Computed values

perovskite BaTiO3 with 4 La for Ba and 4 Ga for Ti in 8 formula units, one quasi-random cell, stress-free, space group Cc by r2SCAN+rVV10 (remark: not checked against measurements) -> calculated band gap 2.85 eV
c-In2O3, interstitial H atom adjacent to C substituting for O (H_i–C_O), net spin moment: 1 μB for charge 0, 0 μB for charge -1 by hybrid DFT (HSE06) (remark: one charge is never the lowest (negative U); such values missed their lab check) -> relaxation energy (charge 0, from the geometry of charge -1) 0.84 eV, Huang Rhys factor (charge 0, from the geometry of charge -1) 23, effective phonon energy (charge 0, along the 0/-1 configuration coordinate) 32 meV, relaxation energy (charge -1, from the geometry of charge 0) 1.01 eV, Huang Rhys factor (charge -1, from the geometry of charge 0) 24, effective phonon energy (charge -1, along the 0/-1 configuration coordinate) 37 meV
tetragonal HfSiO4 (No. 141), Nb substituting for Si (NbSi) by r2SCAN with HSE06 band edges (remark: this method missed its lab check on levels) -> zero phonon line (hole capture at charge 0) 4.84 eV, relaxation energy (hole capture at charge 0) 1.12 eV, mean phonon energy (hole capture at charge 0) 80 meV, lower bound on the Huang Rhys factor (hole capture at charge 0) 14.1, classical barrier to nonradiative capture (hole capture at charge 0) 3.07 eV, emission width at 300 K (hole capture at charge 0) 0.74 eV
3C-SiC (No. 216), Sn substituting for C (SnC), charge state +2, 2 unpaired electrons, free-carrier scattering neglected, defect concentration 1 × 10²⁰ cm⁻³ by r2SCAN + T-matrix and Boltzmann transport (remark: this method missed its lab check on dopants that give free carriers; the defect's scattering is probably a little low; leaves out scattering by the defect's spin or reorientation; rough, as its electronic state depends on the k-points) -> mean phonon-defect scattering rate from the force-constant change alone (2 THz) 0.61 ns⁻¹, mean phonon-defect scattering rate from the force-constant change alone (3 THz) 3.6 ns⁻¹, mean phonon-defect scattering rate from the force-constant change alone (4 THz) 16 ns⁻¹, mean phonon-defect scattering rate from the force-constant change alone (6 THz) 220 ns⁻¹, mean phonon-defect scattering rate from the force-constant change alone (8 THz) 260 ns⁻¹, mean phonon-defect scattering rate from the force-constant change alone (12 THz) 130 ns⁻¹
unfunctionalized RuAl(110), ordered monolayer of the alcohol C12H26O (R-OH → RO* + ½ H2, R = dodecyl), 3.99 molecules per square nanometre, with 1 in the computational cell by rev-vdW-DF2 (remark: r2SCAN+rVV10's magnetism here may be an artefact) -> number of gauche bonds in the tails 0 per cell, mean number of bonds to the surface 3 per molecule, mean bond length from the molecule's O to the surface's Al 2.00 Å, bond length from the molecule's O to the surface's Ru 2.34 Å
a-HfO2 on a-In2O3, O atom (bonded to 1 H at 1.03 Å and 3 In at 2.15 to 2.22 Å; bonded to the added H; 5.0 Å into the amorphous In2O3 from the interface) at N on O's site with added H (charge +6; 4.6 Å into the amorphous In2O3 from the interface) in a stack by PBEsol ΔSCF on HSE06 geometries (remark: atoms' shifts narrowly missed their lab check; one small model of the interface; includes a wider rearrangement of the stack; an unsure alignment; atoms move off their sites) -> core-level O 1s binding-energy shift (relative to the same atom without the defect) 1.49 eV, initial-state part of the O 1s shift (relative to the same atom without the defect) 0.97 eV, final-state (screening) part of the O 1s shift (relative to the same atom without the defect) 0.52 eV
six-coordinate site of α-AlF3(01-12), reaction Al* + 3 F* + 2 CH3CN(g) → Al vacancy + AlF3(CH3CN)2(g) at a top Al atom (originally bonded to 6 F), lateral cell area of 1.92 nm² by r2SCAN+rVV10 (remark: not checked against measurements) -> overall reaction energy per atom removed 3.80 eV
In2O3 (Ia-3) with Ti on 1.56% of the In sites (4.8×10²⁰ cm⁻³), periodic array of neutral dopants, site beside 6 O, at the undoped r2SCAN lattice, site symmetry 2, no spin-orbit coupling by TASK on r2SCAN geometries (remark: not checked against measurements; another form is close in energy, and other methods may prefer it) -> Fermi level above the conduction band edge 0.736 eV
Si(100)-(2×1), with one OH and one H on each dimer, and every OH on the same side of the row, C atom (in a molecule with no bond to the surface; bonded to 3 H and Si; one of 6 alike) of intact adsorbed SiMe3(NHSiMe3), coverage 0.85 per nm² by HSE06 ΔSCF on r2SCAN+rVV10 geometries (remark: not checked against measurements; the surface is metastable, as it has a lower form) -> core-level C 1s binding-energy shift (relative to C bonded to 3 H and Si in gaseous SiMe3(NHSiMe3)) -0.67 eV
Cu deposition on the (111) face of Cu via thermal ALD half-cycles of Cu(acac)2 and N2H4, doses: 10 Pa for 2 s then 100 Pa for 10 s, with 5 s purges, acac: acetylacetonate by a mean-field microkinetic model on optB88-vdW//rev-vdW-DF2 (worse than guessing on published processes) (remark: this model missed its lab check; the precursor already loosens a ligand as it lands; the model has no sink for the precursor's carbon, so any that stays limits growth; no growth of Cu, with solid Cu3N (which is unstable to its elements at 300 °C, and so stands for an impure film) favoured; that may be false, as this functional puts deposition too far uphill) -> net Cu growth per cycle (100 °C) 0.024 atoms/nm²
hydroxylated (-111) face of monoclinic-phase ZrO2 bearing 4.5 bridging OH groups per square nanometer, Cl atom (bonded to Mo, and to Zr of the surface; one of 2 alike) of intact adsorbed MoOCl4, at a coverage of 0.75/nm² by r2SCAN+rVV10 (remark: a bond of the surface opens) -> bond length Cl-Mo 2.60 Å, bond length Cl-Zr (to the surface) 2.64 Å, height above the adsorbate-free surface's top heavy atom 1.4 Å
amorphous Si3N4 substrate covered with NH2 at 4.3 per nm² and NH at 4.3 per nm², etch step (*N)2(*NH)SiF + HF(g) + NH3(g) → (*N)2SiF2 + *NH2 + NH3(g) (HF breaking the Si-N back bond (to *NH), with NH3 as the proton's relay), central Si with r(Si–F) = 1.61 Å and r(Si–N) = 1.70, 1.78, 1.82 Å before reaction, scissile bond 1.70 Å, A_cell = 1.16 nm² by r2SCAN+rVV10 (remark: not checked against measurements; a proton is already shared or passed in the adsorbed state; one patch of a glass that a learned potential made; one site of one small amorphous model; the surface is metastable, as it has a lower form) -> co-adsorption energy of both molecules before reaction (negative if bound) -1.61 eV
cubic Al2Au (No. 225), Li substituting for Al (LiAl) by DFT (r2SCAN) -> Bader charge of Li 0.86 e, magnetic moment of Li 0 μB, relaxation volume 1.1 Å³, shortest Li-Au distance 2.65 Å, shortest Li-Al distance 2.99 Å
tetragonal ordered Ge0.25Si0.75 (No. 115), Cu substituting for Si (CuSi), ordered alloy, Wyckoff 2g, site coordination 2 Si + 2 Ge, d_avg = 2.38 Å by DD-RSH-CAM (remark: may be too deep; less sure for a partly filled d or f shell; a charge may not be stable; this method missed its lab check) -> transition level below conduction band (-1/-2) 0.02 eV
perovskite modification of PbTiO3, (111)-oriented film under 0% biaxial strain, space group Cm by DD-PBE0 on r2SCAN+rVV10 geometries (remark: not checked against measurements) -> calculated band gap 2.74 eV
nitrogen-doped t-HfO2 (P42/nmc), anion-site dopant fraction 3.12%, compensating oxygen-vacancy fraction 1.56% of O sites, sharing the in-plane lattice of the polar phase's (111) film at +2% biaxial strain, in the orientation where its own energy is lowest, Hf32O61N2 computational cell by HSE06 on r2SCAN+rVV10 geometries (remark: not checked against measurements; the tetragonal cell is distorted, and is tetragonal only on average) -> highest filled level relative to the polar Pca21 film's (aligned at the anions) 0.07 eV, lowest empty level relative to the polar Pca21 film's (aligned at the anions) 0.76 eV